At the ωB97M-V/SMD//B3LYP-D4 level, the fourth transition state in the aqueous cleavage of the Si-N bond of SiF3-NHSiH3 (a cluster model of silicon nitride) by F⁻ (2 further explicit waters, etchant at 1 mol/L, associative path; at this point: Si-N breaks) shows a Si-N Wiberg bond order (bond to the leaving group) of 0.05, an intrinsic atomic orbital charge on the central Si of 2.04 e and an intrinsic atomic orbital charge on the leaving N of -1.02 e.
At the G0W0@ωB97X-D3(BJ)//ωB97X-D3(BJ) level, gaseous Zn(allyl)Cl (name: (allyl)chlorozinc) (remark: not checked against measurements) shows a binding energy of occupied level 8 (counted from the highest, with levels of like energy grouped) of 16.1 eV, a binding energy of occupied level 9 (counted from the highest, with levels of like energy grouped) of 17.7 eV, a binding energy of occupied level 10 (counted from the highest, with levels of like energy grouped) of 17.8 eV, a binding energy of occupied level 11 (counted from the highest, with levels of like energy grouped) of 18.8 eV, a binding energy of occupied level 12 (counted from the highest, with levels of like energy grouped) of 22.1 eV and a binding energy of occupied level 13 (counted from the highest, with levels of like energy grouped) of 24.3 eV.
According to r2SCAN + T-matrix and Boltzmann transport, a tungsten substitutional on silicon in zinc blende GeSi (space group F4̄3m) (modeled as ordered, spin-1/2 defects of charge -1 at 1 × 10²⁶ m⁻³, scattering by free carriers omitted) (remark: this method missed its lab check on dopants that give free carriers; leaves out scattering by the defect's spin or reorientation; the real, disordered material conducts heat much less well; the force constants are rough; sensitive to a small gap between the defect's levels) has a mean phonon-defect scattering rate from the force-constant change alone (0.5 THz) of 0.050 ns⁻¹, a mean phonon-defect scattering rate from the force-constant change alone (1 THz) of 0.71 ns⁻¹, a mean phonon-defect scattering rate from the force-constant change alone (1.5 THz) of 3.2 ns⁻¹, a mean phonon-defect scattering rate from the force-constant change alone (2 THz) of 11 ns⁻¹, a mean phonon-defect scattering rate from the force-constant change alone (3 THz) of 100 ns⁻¹ and a mean phonon-defect scattering rate from the force-constant change alone (4 THz) of 69 ns⁻¹.
At the harmonic transition-state theory on RPBE//rev-vdW-DF2 level, *CH₂ → *CH + *H on NiAl(100) (Al-terminated) shows a log10 of the forward rate constant in s⁻¹ (200 °C) of -3.0, a log10 of the forward rate constant in s⁻¹ (300 °C) of -0.1, a log10 of the forward rate constant in s⁻¹ (400 °C) of 2.0 and a log10 of the backward rate constant in s⁻¹ (300 °C, per site at unit coverages) of -0.8.